| formula | system | method | remark | result |
|---|---|---|---|---|
| reaction H2O* + O* → 2 OH* on Si-terminated hexagonal MoSi2(10-11) | - | r2SCAN+rVV10//rev-vdW-DF2 | not checked against measurements | ΔE_rxn (species adsorbed separately) -1.06 eV |
| the reaction CHCHCHC* → CCHCHC* + H* on Rh(211) | - | RPBE//rev-vdW-DF2 | not checked against measurements | ΔE_rxn (species adsorbed separately) 0.00 eV |
| amorphous WO3 with 4.1 OH per nm² (a model of tungsten's native oxide) | reaction O-H* + MoO2(acac)2 → O-MoO(OH)(acac)2* (MoO2(acac)2 = bis(acetylacetonato)dioxomolybdenum), 1.46 nm² cell | rev-vdW-DF2//r2SCAN+rVV10 | not checked against measurements; one patch of a glass that a learned potential made | reaction energy from the separated reactants to the adsorbed products -0.58 eV |
| Ge(001)-(2×1):H surface, apart from the reacting sites | reaction Br* + H* → HBr(g) (recombinative desorption) at the two atoms of one dimer (Ge-Br and Ge-H), surface supercell of 2.56 nm² | rev-vdW-DF2//r2SCAN+rVV10 | not checked against measurements | reaction energy including product desorption 1.89 eV; ΔEr to the adsorbed product state, prior to desorption 1.57 eV; energy required to desorb the gaseous product 0.33 eV |
| the reaction CH3NC(CH2)NCH3* → CH3NCNCH3* + CH2* on Si-terminated CoSi2(111) | - | r2SCAN+rVV10//rev-vdW-DF2 | not checked against measurements | ΔE_rxn (species adsorbed separately) -0.07 eV |
| breakup of surface-bound CHCC into adsorbed CHC and a C adatom on the Si-terminated (011) face of PtSi (unit cell edges b < a < c) | - | RPBE//rev-vdW-DF2 | not checked against measurements | ΔE_rxn (species adsorbed separately) 1.28 eV |
| amorphous HfO2 with 6.7 OH per nm² | reaction HfCp(NMe2)3 → Hf(C5H5)(NMe2)2* + NMe2* (HfCp(NMe2)3 = (cyclopentadienyl)tris(dimethylamido)hafnium), 1.19 nm² cell | r2SCAN+rVV10 | not checked against measurements; one patch of a glass that a learned potential made; the path is probably at a poor site | reaction energy from the separated reactants to the adsorbed products, with the surface annealed -1.46 eV |
| pristine Cu(111) | reaction Ru(tmm)(CO)3 → Ru(tmm)(CO)2* + CO* (Ru(tmm)(CO)3 = tricarbonyl(trimethylenemethane)ruthenium) at a full inhibitor layer of methanesulfonic acid (bound by MeSO3H → CH3SO3* + ½ H2; 5.4 per nm²), supercell area of 1.48 nm² | r2SCAN+rVV10 | not checked against measurements; a surface atom is drawn up, over an unknown barrier; the inhibitors move aside, over an unknown barrier; the reference layer relaxed to a lower form | reaction energy from the separated reactants to the adsorbed products 1.35 eV |
| Mo(C₂H₅)Cl₃* dissociation to Mo(C₂H₄)Cl₃* + H* at the (110) surface of molybdenum | - | optB88-vdW//rev-vdW-DF2 | this method puts whole depositions too far uphill; a bond is so stretched that an adsorbate may be little more than its pieces | ΔE_rxn (species adsorbed separately) -0.73 eV |
| the reaction TiCl* + H* → Ti* + HCl* on Si-terminated C54-TiSi2(111) | - | rev-vdW-DF2 | this method puts whole depositions too far uphill | ΔE_rxn (species adsorbed separately) 2.18 eV |
| Langmuir–Hinshelwood reaction between MoO₂(NH₂)Br₂* and H* giving MoO₂(NH₂)Br* and HBr* on Mo/N-terminated beta-Mo₂N(001) | - | r2SCAN+rVV10//rev-vdW-DF2 | this method puts whole depositions too far uphill | ΔE_rxn (species adsorbed separately) 0.98 eV |
| pristine Ru(0001) | reaction Ru(PhEt)(Et-chd) → Ru(PhEt)* + Et-chd* (Ru(PhEt)(Et-chd) = (1-ethyl-1,4-cyclohexadiene)(ethylbenzene)ruthenium) at a full inhibitor layer of pyridine (bound by pyridine → pyridine*; 2.5 per nm²), less one molecule per cell,, supercell area of 1.57 nm² | optB88-vdW//r2SCAN+rVV10 | not checked against measurements | reaction energy from the separated reactants to the adsorbed products -2.59 eV |
| amorphous Al2O3 with 7.2 OH per nm² | reaction [C4H9O3P]H* + Hf(NMe2)4 → [C4H9O3P]Hf(NMe2)3* + HNMe2 (Hf(NMe2)4 = tetrakis(dimethylamido)hafnium) at a full inhibitor layer of butylphosphonic acid (bound by BuPO3H2 + OH* → PC4H10O3* + H2O; 5.4 per nm²), less one molecule per cell,, 1.11 nm² cell | HSE06-D3(BJ)//r2SCAN+rVV10 | not checked against measurements; one patch of a glass that a learned potential made; the reference layer relaxed to a lower form; the slab has a lower form | reaction energy from the separated reactants to the adsorbed products -2.05 eV; reaction energy to the fully separated products, referenced to the separated reactants -1.88 eV |
| a-SiO₂ with 4.1 OH/nm² | reaction O-H* + O-ZrCl3* → (O)2ZrCl2* + HCl (later ligand exchange; following O-H* + ZrCl4 → O-ZrCl3* + HCl; the grafted Zr is bonded to one O and one OH of the surface), surface supercell of 1.45 nm² | ωB97M-V//r2SCAN+rVV10 with a CCSD(T) cluster correction | not checked against measurements; one patch of a glass that a learned potential made | reaction energy including product desorption 0.80 eV; ΔEr to the adsorbed product state, prior to desorption 0.55 eV; energy required to desorb the gaseous product 0.25 eV |
| BPSG oxide with atomic ratios B/Si = 3/14 and P/Si = 2/14 (simulation cell Si₂₈B₆P₄O₇₅) | reaction B-O + H2O → B-OH + H-O of one molecule with one B-O bond, at one 1.36 Å bond of the attacked BO3 unit, selected for low transition-state energy, the leaving O bridging 1 B and 1 Si at an angle of 160° | rev-vdW-DF2 on r2SCAN+rVV10 geometries | the same calculation in r2SCAN+rVV10 missed its lab check on reaction energies; the glass is a bond-switching model | product-state energy with the free molecule plus empty glass as the zero of energy (negative = more stable) -0.56 eV |
| reaction Ta(N(CH3)2)(NH)* → Ta(N(CH3)2)* + NH* on N-terminated ε-TaN(10-11) | - | r2SCAN+rVV10//rev-vdW-DF2 | this method puts whole depositions too far uphill | ΔE_rxn (species adsorbed separately) 0.35 eV |